Computed values

* zinc-blende indium nitride, (110) surface plane, 14.1 Å thin film: BLYP ionisation energy 4.91 eV